According to r²SCAN, PtZr on top of alumina (remark: a learned potential made the glass) has a work function of the parted electrode of 3.364 eV and a unrelaxed work of separation of 2.875 J/m².

At the r²SCAN level, Cu3Mn on amorphous HfO2 (remark: a learned potential made the glass) shows a work function of the parted electrode of 4.207 eV and a unrelaxed work of separation of 1.196 J/m².

At the r²SCAN level, largely disordered AlTl on amorphous HfO2 with 4.5 O/nm² between them (remark: a learned potential made the glass) shows a work function of the parted electrode of 4.670 eV.

According to r²SCAN, crystalline PtRu on top of hafnium oxide, with 7 interfacial O atoms per nm² (remark: a learned potential made the glass) has a work function of the parted electrode of 6.393 eV and a unrelaxed work of separation of 1.824 J/m².

According to r²SCAN, NbTi on top of alumina (remark: a learned potential made the glass) has a work function of the parted electrode of 3.711 eV and a unrelaxed work of separation of 3.471 J/m².

At the r²SCAN level, crystalline W3TaN4 on amorphous Al2O3 with 7 O/nm² between them (remark: a learned potential made the glass) shows a work function of the parted electrode of 6.086 eV.

According to r²SCAN, crystalline Zr3MoC4 on top of hafnium silicate (remark: a learned potential made the glass) has a work function of the parted electrode of 3.435 eV and a unrelaxed work of separation of 0.933 J/m².

According to r²SCAN, crystalline RuW on top of alumina, with 2 interfacial O atoms per nm² (remark: a learned potential made the glass) has a work function of the parted electrode of 5.015 eV and a unrelaxed work of separation of 1.938 J/m².

At the r²SCAN level, Ca3Mo on amorphous HfO2 (remark: a learned potential made the glass) shows a work function of the parted electrode of 2.848 eV.

At the r²SCAN level, crystalline Ta3Re on top of alumina (remark: a learned potential made the glass) shows a work function of the parted electrode of 4.721 eV and a unrelaxed work of separation of 3.460 J/m².

At the r²SCAN level, crystalline HfTaN2 on top of hafnium oxide, with 2 interfacial O atoms per nm² (remark: a learned potential made the glass) shows a work function of the parted electrode of 5.321 eV and a unrelaxed work of separation of 2.297 J/m².

At the r²SCAN level, CoY on top of hafnium oxide (remark: a learned potential made the glass) shows a work function of the parted electrode of 3.052 eV and a unrelaxed work of separation of 3.294 J/m².

According to r²SCAN, crystalline OsTa on top of alumina, with 2 interfacial O atoms per nm² (remark: a learned potential made the glass) has a work function of the parted electrode of 4.746 eV and a unrelaxed work of separation of 3.054 J/m².

According to r²SCAN, crystalline HfTiC2 on top of alumina, with 4.5 interfacial O atoms per nm² (remark: a learned potential made the glass) has a work function of the parted electrode of 4.587 eV.

According to r²SCAN, Pt3Re on top of alumina (remark: a learned potential made the glass) has a work function of the parted electrode of 5.128 eV and a unrelaxed work of separation of 1.259 J/m².

At the r²SCAN level, Mn3Co on top of alumina (remark: a learned potential made the glass) shows a work function of the parted electrode of 4.356 eV and a unrelaxed work of separation of 2.074 J/m².

According to r²SCAN, crystalline Pt3Mg on amorphous Al2O3 (remark: a learned potential made the glass) has a work function of the parted electrode of 4.329 eV and a unrelaxed work of separation of 2.037 J/m².

At the r²SCAN level, GaZr on top of zirconia (remark: a learned potential made the glass) shows a work function of the parted electrode of 3.518 eV and a unrelaxed work of separation of 2.668 J/m².

At the r²SCAN level, crystalline RuTi on top of alumina, with 2 interfacial O atoms per nm² (remark: a learned potential made the glass) shows a work function of the parted electrode of 4.203 eV and a unrelaxed work of separation of 3.525 J/m².

According to r²SCAN, largely disordered LaNi on amorphous HfO2 (remark: a learned potential made the glass) has a work function of the parted electrode of 2.715 eV and a unrelaxed work of separation of 3.336 J/m².

At the r²SCAN level, crystalline Hf3TaC4 on top of alumina, with 4.5 interfacial O atoms per nm² (remark: a learned potential made the glass) shows a work function of the parted electrode of 4.783 eV.

At the r²SCAN level, Ti3Pt on top of alumina (remark: a learned potential made the glass) shows a work function of the parted electrode of 3.629 eV and a unrelaxed work of separation of 3.520 J/m².

According to r²SCAN, AlSn on top of hafnium oxide (remark: a learned potential made the glass) has a work function of the parted electrode of 4.161 eV and a unrelaxed work of separation of 1.381 J/m².

According to r²SCAN, crystalline HfW on amorphous Al2O3 with 2 O/nm² between them (remark: a learned potential made the glass) has a work function of the parted electrode of 4.238 eV and a unrelaxed work of separation of 3.343 J/m².